First-principles data

## ordered In1.5Ga0.5NAs (No. 8)
r²SCAN+SOC results
formation enthalpy: -0.1 eV/atom

## BaAlAs2O8 (P-3m1)
DFT (r2SCAN) results
formation enthalpy: -2.0 eV/atom